{"compound": "amorphous In-Ga oxide (In:Ga = 3:1)", "system": "O atom (of a hydroxyl; neighbours Ga at 1.88 Å (which has 5 O), In at 2.16 Å (6 O), In at 2.63 Å (6 O); H at 0.991 Å; 0.99 Å from the defect) at interstitial H (charge -1; as a hydroxyl; nearest metals Ga at 2.3 Å, Ga at 2.4 Å, In at 2.8 Å, In at 3.0 Å and In at 3.1 Å)", "method": "LAK ΔSCF on r2SCAN geometries", "remark": "a learned potential made the glass; it may ionize in a larger cell; metals trap two of the electrons, and in HSE06 such forms are almost never as stable as charge +1; without the cell's charged background, about 0.2 eV higher per unit of positive charge", "O 1s chemical shift in binding energy, referenced to the average of all O sites in the defect-free film [eV]": 1.11}
{"compound": "amorphous In-Ga oxide (In:Ga = 2:1)", "system": "O atom (bonded to 1 In and 2 Ga at 1.85 to 2.15 Å), defect-free, quenched sample 3", "method": "r²SCAN", "remark": "such values missed their lab check; a learned potential made the glass", "oxygen-17 quadrupolar coupling C_Q [MHz]": 3.06, "electric field gradient asymmetry parameter": 0.75}
{"compound": "extra F atom at an interstitial site near the amorphous Al₂O₃/amorphous InGaZn₄O₇ interface", "system": "0.9 Å into the amorphous Al2O3 from interface 1, bonded to 1 Al + 1 Ga + 1 Zn at charge -1", "method": "HSE", "remark": "one site in one model", "total spin magnetisation in charge state -1 [μ_B]": 0.00, "shortest interatomic distance from the F atom to a bonded neighbour, Ga, charge state -1 [Å]": 1.901, "intrinsic atomic orbital (IAO) partial charge of F in charge state -1 [e]": -0.53}
{"compound": "substitutional Al at the Ti site of the Σ5 (310)[001] CSL symmetric tilt boundary in rock-salt TiN", "system": "areal solute density 1/0.57 nm⁻²", "method": "RPBE", "remark": "not checked against measurements", "segregation energy at the most stable site, relative to a substitutional site in bulk TiN (negative = favorable segregation) [eV]": -0.05}
{"compound": "HZO", "space_group": "Pc", "system": "Ta_Hf, spin magnetic moments of 2 and 1 μB in charge states -1 and -2, respectively", "method": "HISS", "remark": "one charge is never the lowest (negative U); such values missed their lab check", "Franck–Condon shift dFC in charge state -1, from the geometry of charge state -2 [eV]": 1.78, "Huang–Rhys factor in charge state -1, starting from the geometry of charge state -2": 68, "effective harmonic phonon energy of the q = -1 potential energy curve in the -1/-2 configuration coordinate diagram [meV]": 23, "effective harmonic phonon energy of the q = -2 potential energy curve in the -1/-2 configuration coordinate diagram [meV]": 23}
{"compound": "TiTaN₂", "space_group": "I4₁/amd", "system": "V_N–F complex, F adjacent to 3 Ta, 3 Ti, 12 N", "method": "r²SCAN", "remark": "the real crystal is probably full of vacancies, unlike this ideal one", "F vibrational energy ħω (lowest of three modes, frozen host lattice) [meV]": 25, "second-lowest of the three local vibrational mode energies of F (host atoms fixed) [meV]": 26, "vibrational quantum hν of F in a rigid host (stiffest of three modes) [meV]": 27}
{"compound": "amorphous In-Ga-Zn oxide (In:Ga:Zn = 3:1:1)", "system": "O atom (bonded to 3 In and 1 Ga; 3.21 Å from the defect) at an O vacancy (charge 0; the missing O was bonded to 4 In; nearest metals In at 1.8 Å, In at 2.1 Å, In at 2.4 Å, In at 2.6 Å and In at 3.8 Å)", "method": "HSE06 on r2SCAN geometries", "remark": "such values missed their lab check; a learned potential made the glass; the sign means little, as η is near 1", "oxygen-17 quadrupolar coupling C_Q [MHz]": -1.83}
{"compound": "one Sc atom on suspended single-layer 1H-MoSe₂ with two adjacent Se2 double vacancies, each an empty column", "method": "rev-vdW-DF2 on r2SCAN+rVV10 geometries", "remark": "not checked against measurements; assumes that the spin changes freely; leaving the opening costs more", "Eb for penetration through the sheet, from the most stable site [eV]": 1.41}